DFT results

The reaction O-[C3H9Si]* + HfCp2Me2 → O-Hf(C5H5)2Me* + [C3H9Si]Me (HfCp2Me2 = bis(cyclopentadienyl)dimethylhafnium) at a full inhibitor layer of (dimethylamino)trimethylsilane (bound by SiMe3(NMe2) + H* → SiC3H9* + C2H7N; 2.8 per nm²) on a-SiO2 with a surface OH coverage of 4.1 per nm² (1.45 nm² of surface per supercell) was studied in rev-vdW-DF2//r2SCAN+rVV10 (remark: not checked against measurements; a higher saddle may lie on the way; from a constrained structure, not a true saddle; one patch of a glass that a learned potential made; the slab has a lower form), where its saddle-point energy relative to the isolated reactants equals 2.50 eV and its Ea from the adsorbed state equals 3.00 eV.
Within rev-vdW-DF2//r2SCAN+rVV10, the reaction O-H* + AlMe2(OiPr) → O-AlMe(OiPr)* + CH4 (AlMe2(OiPr) = isopropoxodimethylaluminium) at a full inhibitor layer of aniline (bound by aniline + OH* → C6H6N* + H2O; 4.5 per nm²), less one molecule per cell, on a-Al2O3 with a surface OH coverage of 7.2 per nm² (1.11 nm² of surface per supercell) (remark: not checked against measurements; an unconfirmed saddle; one patch of a glass that a learned potential made; other bonds change too; the slab has a lower form) is found to have a saddle-point energy relative to the isolated reactants of -0.21 eV, an Ea from the adsorbed state of 0.61 eV and a ΔE‡ shift of the TS level by the inhibitor (inhibited − uninhibited, best site on each) of 1.39 eV.
The reaction Ru(EtCp)2 → C14H17Ru* + H* (by C-H scission; Ru(EtCp)2 = bis(ethylcyclopentadienyl)ruthenium) at a full inhibitor layer of methanethiol (bound by MeSH → CH3S* + ½ H2; 6.3 per nm²), less one molecule per cell, on pristine Ru(0001) (1.57 nm² of surface per supercell) was studied in optB88-vdW//r2SCAN+rVV10 (remark: not checked against measurements), where its saddle-point energy relative to the isolated reactants equals 0.49 eV, its Ea from the adsorbed state equals 1.42 eV, its ΔE‡ shift of the TS level by the inhibitor (inhibited − uninhibited, best site on each) equals 2.17 eV and its reaction energy before product desorption, relative to the separated reactants equals -0.06 eV.
Within rev-vdW-DF2//r2SCAN+rVV10, the reaction N-H* + MoCl5 → N-MoCl4* + HCl at a full inhibitor layer of hexafluoroacetylacetone (enol) (bound by Hhfac + NH2* → C5HO2F6* + NH3; 1.7 per nm²), less one molecule per cell, on amorphous Si3N4 with 4.3 NH2 and 4.3 NH per 100 Å² of surface (1.16 nm² of surface per supercell) (remark: not checked against measurements; its edge-sharing tetrahedra may be unusually reactive; one patch of a glass that a learned potential made; the slab has a lower form) is found to have a saddle-point energy relative to the isolated reactants of 0.00 eV, an Ea from the adsorbed state of 1.09 eV, a ΔE‡ shift of the TS level by the inhibitor (inhibited − uninhibited, best site on each) of 0.84 eV, a reaction energy before product desorption, relative to the separated reactants of -0.47 eV and a ΔEr for non-interacting reactants going to non-interacting products of -0.31 eV.
The reaction O-H* + HfCl4 → O-HfCl3* + HCl at a full inhibitor layer of butanethiol (bound by BuSH + OH* → C4H9S* + H2O; 3.3 per nm²), less one molecule per cell, on a-HfO2 with a surface OH coverage of 6.7 per nm² (1.19 nm² of surface per supercell) was studied in rev-vdW-DF2//r2SCAN+rVV10 (remark: not checked against measurements; an unconfirmed saddle; one patch of a glass that a learned potential made), where its saddle-point energy relative to the isolated reactants equals -0.70 eV, its Ea from the adsorbed state equals 0.80 eV and its ΔE‡ shift of the TS level by the inhibitor (inhibited − uninhibited, best site on each) equals 0.61 eV.
Within r2SCAN+rVV10, the reaction HfCl4 → HfCl3* + Cl* at a full inhibitor layer of butanethiol (bound by BuSH → C4H9* + S* + ½ H2; 2.7 per nm²) on pristine W(110) (1.48 nm² of surface per supercell) (remark: not checked against measurements; the inhibitors move aside, over an unknown barrier; the top may be a constrained point on the way into the layer) is found to have a saddle-point energy relative to the isolated reactants of -0.37 eV and a ΔE‡ shift of the TS level by the inhibitor (inhibited − uninhibited, best site on each) of 2.65 eV.
The reaction [C2H3O2]* + MoO2Cl2 → Cl* + [C2H3O2]MoO2Cl* at a full inhibitor layer of acetic acid (bound by AcOH → C2H3O2* + ½ H2; 5.6 per nm²) on TiN (100), bare (1.78 nm² of surface per supercell) was studied in rev-vdW-DF2//r2SCAN+rVV10 (remark: not checked against measurements; from a constrained structure, not a true saddle), where its saddle-point energy relative to the isolated reactants equals 0.56 eV.
The reaction HfCp(NMe2)3 → C11H22HfN3* + H* (by C-H scission; HfCp(NMe2)3 = (cyclopentadienyl)tris(dimethylamido)hafnium) at a full inhibitor layer of pyridine (bound by pyridine → C5H4N* + ½ H2; 4.7 per nm²) on bare Cu(111) (1.48 nm² cell) was studied in rev-vdW-DF2//r2SCAN+rVV10 (remark: not checked against measurements; the inhibitors move aside, over an unknown barrier), where its saddle-point energy relative to the isolated reactants equals 2.27 eV, its Ea from the adsorbed state equals 2.82 eV and its ΔE‡ shift of the TS level by the inhibitor (inhibited − uninhibited, best site on each) equals 2.61 eV.
Within optB88-vdW//r2SCAN+rVV10, the reaction [C5H7O2]* + Hf(NMe2)4 → NMe2* + [C5H7O2]Hf(NMe2)3* (Hf(NMe2)4 = tetrakis(dimethylamido)hafnium) at a full inhibitor layer of acetylacetone (enol) (bound by Hacac → C5H7O2* + ½ H2; 3.3 per nm²) on pristine Mo(110) (1.54 nm² of surface per supercell) (remark: not checked against measurements; a higher saddle may lie on the way; an unconfirmed saddle) is found to have a saddle-point energy relative to the isolated reactants of 2.08 eV and an Ea from the adsorbed state of 3.02 eV.